DFT results

[Boltzmann equation in r²SCAN+U] Mn2Sb2O7 (P3_1), temperature: 300: r2SCAN+U average phonon linewidth-to-frequency ratio at 300 K = 8.6 %
[Boltzmann equation in PET-OMat, on a structure that the potential relaxed and DFT didn't] NiTiSi2O7 (P21), temperature: 300: MLIP-BTE ⟨κ_lat⟩ at 300 K = 3.88 W/m·K, κ_L along the highest-κ_L direction (BTE, MLIP, 300 K) = 4.32 W/m·K, lowest directional lattice thermal conductivity at 300 K from the Boltzmann transport equation with a machine-learning interatomic potential = 3.26 W/m·K, ratio of maximum to minimum directional lattice thermal conductivity at 300 K from the Boltzmann transport equation with a machine learning interatomic potential = 1.32, mean phonon thermal conductivity κ_ph at 300 K for isotopically pure material (Boltzmann transport, machine-learned force field) = 3.90 W/m·K, mean relative phonon linewidth at 300 K (BTE, machine-learning potential) = 2.24 %
[HSEsol] BiInO3 (Pna21): E_f = -1.4 eV atom⁻¹
[r²SCAN+rVV10] wurtzite AlSb (P63mc), (10-10) surface: E_vac − E_VBM = 5.0 eV; vs measured: AlSb (phase not stated): ionisation energy 5.22 eV (photothreshold)
[HSE06] InSI (Pnma): theoretical band gap E_g = 2.2 eV
[r2SCAN] NiLaO (R-3m): theoretical band gap E_g = 0.4 eV
[r2SCAN] Tc8Zr2MgSc (P3m1): E_f = -0.3 eV atom⁻¹
[HSE06, with a core hole] Hf6Al6Ga6ScLa6Ca6SbO48 (R-3), element: O: difference between the highest and lowest site-resolved oxygen 1s binding energies in HSE06 = 0.44 eV
[HSE06] TeS4O14 (P2_1/c): theoretical E_g^dir = 5.22 eV, theoretical band gap including spin-orbit coupling = 5.04 eV
[r²SCAN+rVV10] LaSr2O3 (Immm): elastic shear modulus = 62 GPa, modulus of elasticity in tension = 156 GPa
[r2SCAN] La5GaTi4O17 (Pnnm): electronic dielectric permittivity ε_el (r2SCAN meta-GGA) = 5.16
[r2SCAN] Sn2RbP2 (R-3m): atomic volume = 28 A^3/atom
[r²SCAN+rVV10] ScAsSe3 (Pnma): elastic shear modulus = 22 GPa, modulus of elasticity in tension = 52 GPa
[r2SCAN] Hf2BeB3 (P6/mmm): atomic volume = 11 A^3/atom
[r2SCAN] V3N (Cmc2_1), (111) surface plane: surface energy = 2.3 J m-2
[r²SCAN+rVV10] Hg2GeSe4 (I-4), (001) surface: surface energy = 0.4 J m-2
[r2SCAN] ZnMgAsI (P-3m1): crystallographic density D_x = 4.80 g/cm³, energy above the convex hull of competing phases = 6 meV/atom, cohesion energy = 2.55 eV atom⁻¹
[r2SCAN] ordered Ge0.75Si0.25O2 (Cmmm), temperature: 300: max. principal κ_L (300 K, BTE, r2SCAN) = 47.58 W/m·K, average lattice thermal conductivity κ_L at 300 K without isotope scattering (Boltzmann transport equation, r2SCAN) = 41.26 W/m·K, four-phonon (4ph) share of scattering among the phonons responsible for heat transport at 300 K from the Peierls–Boltzmann equation in r2SCAN = 2.3 %, phonon mean free path at 50% cumulative lattice thermal conductivity at 300 K (BTE, r2SCAN) = 72.3 nm, BTE-calculated LTC along the a axis at 300 K using r2SCAN = 37.04 W/m·K, component of the lattice thermal conductivity tensor along b at 300 K (DFT-r2SCAN, BTE) = 33.61 W/m·K
[r²SCAN+U] Cu2SrO4 (Fmmm), temperature: 300: phonon thermal conductivity in the c direction at 300 K from the BTE with r2SCAN+U force constants = 30.73 W/m·K
[r²SCAN, from the optical spectrum] Au3Cs (P-62m): free-carrier plasma energy = 6.04 eV
[LDA] ZrYN2 (R-3m): E_f = -2.1 eV atom⁻¹
[HSE06] calcite-type GaBO3 (R-3c): theoretical band gap E_g = 6.2 eV
[PBEsol] AgLi2 (P6/mmm), (10-10) surface plane: electron work function = 3.0 eV
[r2SCAN] Ag2Cr3Hf4Si3O24 (R32): electronic contribution to the dielectric constant = 3.76, lowest optical phonon frequency = 29 cm⁻¹, maximum phonon frequency ω_max at Γ (with NAC) = 1115 cm⁻¹, maximum principal refractive index n_max = 1.96, max. principal BEC of Hf = 6.30 e
[r2SCAN] PbPt2Dy2 (P4/mbm): r2SCAN square-wire resistivity ρ (w = 8 nm, T = 300 K) = 22.0 micro-ohm cm
[r2SCAN] Sr3MgSi2O8 (C2/c): crystallographic density D_x = 4.37 g/cm³, energy above the convex hull of competing phases = -7 meV/atom, cohesion energy = 6.06 eV atom⁻¹
[r2SCAN] AlN (I-43d): electronic contribution to the dielectric constant = 4.96, frequency of the lowest-lying optic mode at the zone centre = 217 cm⁻¹, maximum phonon frequency ω_max at Γ (with NAC) = 882 cm⁻¹, mean wavenumber of the polar vibrational modes = 371 cm⁻¹; vs measured: AlN (P63mc): electronic permittivity 4.6
[r2SCAN] MoAs (P-6m2), spin-orbit: if heavy: r2SCAN square-wire resistivity ρ (w = 8 nm, T = 300 K, any SOC correction included) = 21.7 micro-ohm cm
[r2SCAN] Bi2FeCrO6 (R3): atomic volume = 12 A^3/atom
[r²SCAN+rVV10] Pd2CuO3 (Cccm): theoretical band gap E_g = 0.6 eV
[r2SCAN] BeZr4B7 (P-6m2), (0001) surface plane: surface energy = 3.4 J m-2
[r²SCAN with the coupling to phonons] Ti2MoC2N (P63/mmc), spin-orbit: if heavy: r2SCAN electronic specific heat coefficient γ, including any spin-orbit correction = 14.38 mJ/(mol K²)